Simulation summary

CF3C(O)2CHC(CF3)O adsorbate on Ru(0001)
functional: rev-vdW-DF2
minimum adsorbate–surface O–Ru distance: 1.99 Å
minimum adsorbate–surface C–Ru distance: 2.23 Å
max. O-C bond length (adsorbate): 1.45 Å
d_max(C-C) within the adsorbate: 1.56 Å
max. C-F bond length (adsorbate): 1.39 Å